Within HSE06, Zr4GeSi (I422) (-1.5% biaxial strain in the (100) plane) (remark: without LO-TO splitting) is found to have a highest-frequency Γ mode without LO–TO splitting of 335 cm^-1.
Within PBEsol, WTi3N4 (Cmm2, No. 35) is found to have an average volume per atom of 9.6 Å³/atom.
Within r²SCAN+D3(BJ), CaMg2WO6 (R3, No. 146) (remark: doubtful) is found to have a direction-averaged hole mass mh (harmonic mean) of 2.927 m0.
Mg2BeZnSe4 (I-42m, No. 121) was studied in PET-MAD-S 1.6+D3(BJ) (machine-learned potential), where its C44 equals 32.17 GPa, its ν (Hill average) equals 0.309, its polycrystalline longitudinal sound velocity equals 4.767 km/s, its transverse acoustic velocity vT in polycrystalline form equals 2.505 km/s and its Debye temperature derived from elastic moduli equals 295.4 K.
Zr3Sb (Pm-3m) was studied in LDA, where its formation energy equals -0.47 eV per atom.
Within PBEsol, HfNb2TaC4 (Pmmm, No. 47) is found to have a Debye temperature derived from elastic moduli of 653.4 K.
Within SCAN0, Mg3ZnO4 (C2/m) (-1.6% biaxial strain in the (010) plane) is found to have a computed VBM–CBM gap of 6.52 eV.
Within rigid-ion Morse (force field), LiNbO3-type ZnGeO3 (under uniaxial strain of +2% in the [11-20] direction) is found to have an average volume per atom of 9.5 Å³/atom.
Within MACE-MPA-0 (machine-learned potential), NaCd2AlS4 (I-42m, No. 121) is found to have a formation energy of -0.93 eV per atom.
Within LDA, Ca4AsSeSCl (I-4m2, No. 119) (under uniaxial strain of +0.5% in the [100] direction) is found to have a strain energy of 0.232 meV per atom and a uniaxial stress σ (positive in tension) of 0.616 GPa.
Within optPBE-vdW, SiO2 (P21/c, No. 14) (-2.4% biaxial strain in (001), no Poisson relaxation) is found to have a strain energy of 3.893 meV per atom and a direction-averaged in-plane stress σip (positive for tension) of -1.564 GPa.
HfMoGe2 (Imm2, No. 44) was studied in PET-OMat-S (machine-learned potential), where its lowest optical phonon frequency at Γ (imaginary shown as negative) equals 90.57 cm^-1.